individual platinum atom adsorbed on the (110) surface of molybdenum under an equibiaxial compressive strain of 3%; transition-state theory on r2SCAN+rVV10 (remark: not checked against measurements); rate per path of hopping in the easiest direction (25 °C) 86 s⁻¹; rate per path of hopping in the easiest direction (100 °C) 9400 s⁻¹; rate per path of hopping in the easiest direction (250 °C) 2e+06 s⁻¹; rate per path of hopping in the easiest direction (400 °C) 3.8e+07 s⁻¹
a single Mn adatom on Rh(111) under 1.5% of biaxial compression; transition-state theory on r2SCAN+rVV10 with PBEsol's prefactor (remark: not checked against measurements; the slab's magnetism may be an artefact; only a scale, as the barrier is under 3 kT); rate per path of hopping in the easiest direction (250 °C) 2.1e+11 s⁻¹; rate per path of hopping in the easiest direction (400 °C) 3.4e+11 s⁻¹
single O adatom on a MoSe2 monolayer; transition-state theory on rev-vdW-DF2 (remark: the same calculation in r2SCAN+rVV10 missed its lab check on barriers; the prefactor is assumed, and may be tenfold off); rate per path of hopping in the easiest direction (25 °C) 2.8e-18 s⁻¹; rate per path of hopping in the easiest direction (100 °C) 4.4e-12 s⁻¹; rate per path of hopping in the easiest direction (250 °C) 5.6e-05 s⁻¹; rate per path of hopping in the easiest direction (400 °C) 0.51 s⁻¹
a single Cl adatom on monolayer h-BN; transition-state theory on r2SCAN+rVV10 (remark: this method missed its lab check on barriers); rate per path of hopping in the easiest direction (25 °C) 1.2e+08 s⁻¹; rate per path of hopping in the easiest direction (100 °C) 9.3e+08 s⁻¹; rate per path of hopping in the easiest direction (250 °C) 9.5e+09 s⁻¹; rate per path of hopping in the easiest direction (400 °C) 3.4e+10 s⁻¹
single tungsten adatom on Ru(0001) whose surface layer is a quarter Cr; transition-state theory on r2SCAN+rVV10 with PBEsol's prefactor (remark: not checked against measurements; the added element's arrangement is assumed); rate per path of hopping in the easiest direction (25 °C) 7.2e-09 s⁻¹; rate per path of hopping in the easiest direction (100 °C) 9.7e-05 s⁻¹; rate per path of hopping in the easiest direction (250 °C) 4.9 s⁻¹; rate per path of hopping in the easiest direction (400 °C) 2000 s⁻¹
single Ni adatom on a WS2 monolayer; transition-state theory on rev-vdW-DF2 with r2SCAN+rVV10's prefactor (remark: the same calculation in r2SCAN+rVV10 missed its lab check on barriers); rate per path of hopping in the easiest direction (25 °C) 0.0064 s⁻¹; rate per path of hopping in the easiest direction (100 °C) 6.4 s⁻¹; rate per path of hopping in the easiest direction (250 °C) 17000 s⁻¹; rate per path of hopping in the easiest direction (400 °C) 1.3e+06 s⁻¹
lone Ni atom adsorbed on Ta(110) with both in-plane lattice constants expanded by 3%; transition-state theory on RPBE with r2SCAN+rVV10's prefactor (remark: not checked against measurements); rate per path of hopping in the easiest direction (25 °C) 7800 s⁻¹; rate per path of hopping in the easiest direction (100 °C) 370000 s⁻¹; rate per path of hopping in the easiest direction (250 °C) 3e+07 s⁻¹; rate per path of hopping in the easiest direction (400 °C) 3.4e+08 s⁻¹
a single H adatom on Nb(110); transition-state theory on r2SCAN+rVV10 (remark: this method missed its lab check on barriers); rate per path of hopping in the easiest direction (25 °C) 1.4e+08 s⁻¹; rate per path of hopping in the easiest direction (100 °C) 1.5e+09 s⁻¹; rate per path of hopping in the easiest direction (250 °C) 2.2e+10 s⁻¹; rate per path of hopping in the easiest direction (400 °C) 9.7e+10 s⁻¹
a single Pt adatom on Cu(111) under 3% of biaxial tension; transition-state theory on RPBE with r2SCAN+rVV10's prefactor (remark: not checked against measurements; only a scale, as the barrier is under 3 kT); rate per path of hopping in the easiest direction (25 °C) 2.6e+11 s⁻¹; rate per path of hopping in the easiest direction (100 °C) 3.9e+11 s⁻¹; rate per path of hopping in the easiest direction (250 °C) 6.3e+11 s⁻¹; rate per path of hopping in the easiest direction (400 °C) 8.2e+11 s⁻¹
a single In adatom on Si(100)-(2×1), with one Cl on each dimer atom; transition-state theory on rev-vdW-DF2 with r2SCAN+rVV10's prefactor (remark: the same calculation in r2SCAN+rVV10 missed its lab check on barriers); rate per path of hopping in the easiest direction (25 °C) 6.3e+06 s⁻¹; rate per path of hopping in the easiest direction (100 °C) 6.8e+07 s⁻¹; rate per path of hopping in the easiest direction (250 °C) 1e+09 s⁻¹; rate per path of hopping in the easiest direction (400 °C) 4.6e+09 s⁻¹
a single F adatom on Ni(100); transition-state theory on r2SCAN+rVV10 with RPBE's prefactor (remark: this method missed its lab check on barriers; only a scale, as the barrier is under 3 kT); rate per path of hopping in the easiest direction (25 °C) 1.1e+12 s⁻¹; rate per path of hopping in the easiest direction (100 °C) 1.5e+12 s⁻¹; rate per path of hopping in the easiest direction (250 °C) 2.2e+12 s⁻¹; rate per path of hopping in the easiest direction (400 °C) 2.7e+12 s⁻¹
a single Pb adatom on Os(0001); transition-state theory on PBEsol with r2SCAN+rVV10's prefactor (remark: the same calculation in r2SCAN+rVV10 missed its lab check on barriers; only a scale, as the barrier is under 3 kT); rate per path of hopping in the easiest direction (25 °C) 5.9e+10 s⁻¹; rate per path of hopping in the easiest direction (100 °C) 9.8e+10 s⁻¹; rate per path of hopping in the easiest direction (250 °C) 1.7e+11 s⁻¹; rate per path of hopping in the easiest direction (400 °C) 2.4e+11 s⁻¹
a single Co adatom on Al(111) under 3% of biaxial compression; transition-state theory on RPBE with r2SCAN+rVV10's prefactor (remark: not checked against measurements; the adatom is metastable, as it's lower once it enters or rearranges the surface; functionals disagree on its spin; only a scale, as the barrier is under 3 kT); rate per path of hopping in the easiest direction (400 °C) 2.4e+11 s⁻¹
individual molybdenum atom adsorbed on the (111) surface of platinum under an equibiaxial compressive strain of 3%; transition-state theory on PBEsol with r2SCAN+rVV10's prefactor (remark: not checked against measurements; functionals disagree on its spin; only a scale, as the barrier is under 3 kT); rate per path of hopping in the easiest direction (400 °C) 2.2e+11 s⁻¹
single Al adatom on a WSe2 monolayer; transition-state theory on rev-vdW-DF2 with r2SCAN+rVV10's prefactor (remark: the same calculation in r2SCAN+rVV10 missed its lab check on barriers; the program warned about an electronic state); rate per path of hopping in the easiest direction (25 °C) 4.9e+09 s⁻¹; rate per path of hopping in the easiest direction (100 °C) 1.9e+10 s⁻¹; rate per path of hopping in the easiest direction (250 °C) 8.6e+10 s⁻¹
single Au atom adsorbed on monolayer 1T-HfS2; transition-state theory on PBEsol with r2SCAN+rVV10's prefactor (remark: the same calculation in r2SCAN+rVV10 missed its lab check on barriers); rate per path of hopping in the easiest direction (25 °C) 3.7e+08 s⁻¹; rate per path of hopping in the easiest direction (100 °C) 2.3e+09 s⁻¹; rate per path of hopping in the easiest direction (250 °C) 1.9e+10 s⁻¹; rate per path of hopping in the easiest direction (400 °C) 5.9e+10 s⁻¹
Al adatom on W(100); transition-state theory on PBEsol with r2SCAN+rVV10's prefactor (remark: the same calculation in r2SCAN+rVV10 missed its lab check on barriers); rate per path of hopping in the easiest direction (25 °C) 2.3e-11 s⁻¹; rate per path of hopping in the easiest direction (100 °C) 1.2e-06 s⁻¹; rate per path of hopping in the easiest direction (250 °C) 0.31 s⁻¹; rate per path of hopping in the easiest direction (400 °C) 310 s⁻¹
individual Ag atom on an uncovered ZrN(100) substrate; transition-state theory on r2SCAN+rVV10 (remark: this method missed its lab check on barriers; the program warned about an electronic state); rate per path of hopping in the easiest direction (25 °C) 6e+10 s⁻¹
single Pd atom adsorbed on monolayer 1T-PtSe2; transition-state theory on PBEsol with r2SCAN+rVV10's prefactor (remark: the same calculation in r2SCAN+rVV10 missed its lab check on barriers); rate per path of hopping in the easiest direction (25 °C) 7.7e+07 s⁻¹; rate per path of hopping in the easiest direction (100 °C) 5.7e+08 s⁻¹; rate per path of hopping in the easiest direction (250 °C) 5.5e+09 s⁻¹; rate per path of hopping in the easiest direction (400 °C) 1.9e+10 s⁻¹
a single Bi adatom on θ-TaN(0001), with a full layer of NH in the places of the next N; transition-state theory on r2SCAN+rVV10 (remark: this method missed its lab check on barriers; it may desorb before it hops; it has partly or wholly broken a bond of the surface; the program warned about an electronic state; the slab's magnetism may be an artefact; an idealized termination; the prefactor is assumed, and may be tenfold off); rate per path of hopping in the easiest direction (25 °C) 3.4e-10 s⁻¹; rate per path of hopping in the easiest direction (100 °C) 1.3e-05 s⁻¹; rate per path of hopping in the easiest direction (250 °C) 2.2 s⁻¹; rate per path of hopping in the easiest direction (400 °C) 1900 s⁻¹
Zn adatom on Pd(100); transition-state theory on r2SCAN+rVV10 with PBEsol's prefactor (remark: this method missed its lab check on barriers; the slab's magnetism may be an artefact); rate per path of hopping in the easiest direction (25 °C) 0.38 s⁻¹; rate per path of hopping in the easiest direction (100 °C) 160 s⁻¹; rate per path of hopping in the easiest direction (250 °C) 160000 s⁻¹; rate per path of hopping in the easiest direction (400 °C) 7.2e+06 s⁻¹